Simulation summary

| formula | symmetry | case | functional | remark | theoretical electronic band gap [eV] | measured |
|---|---|---|---|---|---|---|
| FeOI | P2/c | - | PBE0 | - | 2.06 | - |
| Ag1 Au1 Ti1 | I4mm | same cell size and shape as ScAuAg | TM | - | 0.00 | - |
| Cu2 Se4 Si1 | I-42m | +0.8% (110) biaxial strain | DFT-PBEsol | - | 0.00 | - |
| InB3N2As2 | P-6m2 | - | hybrid DFT (HSE06) | - | 0.00 | - |
| Al1 B4 P3 Sb2 | Imm2 | - | hybrid DFT (HSE06) | - | 0.00 | - |
| Al1 Au6 Ga1 Sr4 | Fmm2 | - | r²SCAN+SOC | - | 0.00 | - |
| B-ditantalum pentoxide | - | - | DFT-PBEsol | - | 3.14 | Ta2O5 (orthorhombic): band gap 4.1 eV |
| Ba1 Cu1 Te3 Y1 | Cmcm | - | DFT (r2SCAN) | - | 0.83 | - |
| Fe2 Hf1 Pd9 | P4/mmm | +1% (110) biaxial strain | HSE12s | - | 0.00 | - |
| Mo1 Ru6 | C2/m | -2.4% (001) biaxial strain | DFT (LDA) | - | 0.00 | - |
| Mg2La3Sn | Cmmm | +1.2% uniaxial strain along [010] | hybrid DFT (HSE06) | - | 0.00 | - |
| wadsleyite (dimagnesium silicate) | Imma | - | LAK | - | 5.86 | Mg2SiO4 (forsterite, Pnma): band gap 8.8 eV (298 K, approximate value) |
| C10 O10 Tc2 | C2/c | - | hybrid DFT (HSE06) | - | 3.72 | - |
| Si2 W3 Zr1 | Fmm2 | - | hybrid DFT (HSE06) | - | 0.00 | - |
| Co2 Ni3 Pt2 | Cm | - | hybrid DFT (HSE06) | - | 0.00 | - |
| Al1 Co3 Ru3 | R3m | [0001] axis strained uniaxially by -3.6% | BEEF-vdW | not the ground state | 0.00 | - |
| Se5 Sn4 | I4/m | - | hybrid DFT (HSE06) | - | 0.00 | - |
| B2 C1 Se1 | I-42d | - | DFT (LDA) | - | 0.70 | - |
| Al1 Co4 Mn3 | Fmmm | - | DFT-PBEsol | - | 0.00 | - |
| C<sub>4</sub>H<sub>3</sub>P<sub>3</sub> | Pc | - | HSE06+D3 | - | 2.75 | - |
| Hf2PtS4Te2 | P3m1 | on the lattice of Hf2ZrS4Te2 | rev-vdW-DF2 | - | 0.00 | - |
| Al1 Co1 Sr2 | R3m | - | N12 | - | 0.00 | - |
| O2 Sc3 Sn1 | P6<sub>3</sub>/mmc | - | hybrid DFT (HSE06) | - | 0.00 | - |
| Ti3MoAl2 | Cmmm | +3% biaxial strain in the (100) plane | DFT-PBEsol | - | 0.00 | - |
| Al1 As2 In7 Sb6 | Pm | - | hybrid DFT (HSE06) | - | 0.22 | - |
| C1 Ge6 Pb5 | Pm | same cell size and shape as Sn<sub>5</sub>Ge<sub>6</sub>C | DFT (r2SCAN) | - | 0.00 | - |
| Ca3 Ga2 Ru2 Sr1 | Cm | - | SG4 | - | 0.00 | - |
| Zn6CTeCl6 | P4/mmm | - | DFT-PBEsol | - | 0.00 | - |
| Cu2 Hf1 S4 Zn1 | P-42m | - | DFT (r2SCAN) | - | 1.27 | - |
| Ag4 Cd2 Ge1 S8 Si1 | Pm | +2% (001) biaxial strain | DFT-PBEsol | - | 0.73 | - |
| Fe3 Rh1 Ta4 | P4/mmm | - | hybrid DFT (HSE06) | - | 0.00 | - |
| Al2 As4 Ga3 Sb1 | Cm | - | hybrid DFT (HSE06) | - | 1.53 | - |